Computed values

- zinc-blende GeSi in F4̄3m, boron on the germanium site (B(Ge)): r²SCAN net atomic charge of B from Bader analysis, defect charge state -1 -1.18 e